Calculated properties

1. PtAu2Sn8 (C2/m): r2SCAN real part of the dielectric function at 633 nm -25, imaginary dielectric function ε_2(633 nm) 28
2. Rh5Pt4 (I4/mmm): r2SCAN real part of the dielectric function at 633 nm -30, imaginary dielectric function ε_2(633 nm) 29
3. Ba4Pd (I4/mmm): r2SCAN+rVV10 real part of the dielectric function at 633 nm -5.5, imaginary dielectric function ε_2(633 nm) 9.4
4. Ti6InSb (Pm-3): r2SCAN real part of the dielectric function at 633 nm 0.87, imaginary dielectric function ε_2(633 nm) 23
5. Ba3Ta2O7 (I4/mmm): r2SCAN real part of the dielectric function at 633 nm -0.49, imaginary dielectric function ε_2(633 nm) 0.34
6. Ti2MnFeIr2Al2 (P-4m2): r2SCAN real part of the dielectric function at 633 nm 9.7, imaginary dielectric function ε_2(633 nm) 18
7. BaNi2SnSb (P4/nmm): r2SCAN real part of the dielectric function at 633 nm -3.3, imaginary dielectric function ε_2(633 nm) 9.1
8. Rh2GeSb (P2_1/m): r2SCAN real part of the dielectric function at 633 nm 8.6, imaginary dielectric function ε_2(633 nm) 23